[diffusion Monte Carlo on cohesion (with LDA's fixed nodes, against r²SCAN)] SrBe2P2 in P-3m1: correction by diffusion Monte Carlo to the cohesive energy = -0.27 eV per atom
[r2SCAN] monoclinic KLiZnO2 in C2/m: density = 3.75 g/cm³, energy above competing phases = -31 meV/atom, cohesive energy = 3.63 eV/atom
[HSE06] KSbO3 in R-3: net magnetic moment = 0.00 μB per atom
[r2SCAN] triclinic MgAgSb in P-1: formation energy = -0.20 eV per atom